RPBE on r2SCAN geometries gives one impact of a neutral 25 eV Kr atom on (100)-oriented Si slab with a 2×1 reconstruction and every dimer atom singly terminated by Br (incident along the normal, aimed at a point 0.1 Å from the highest Si atom, on a line that passes 0.77 Å from Br 2.1 Å above the top and 0.10 Å from Si at the top, slab at 0 K) (remark: not checked against measurements; one trajectory, not a mean) an E_final − E_initial (relaxed slab + outgoing species at rest vs. untouched slab + free projectile) of 5.52 eV.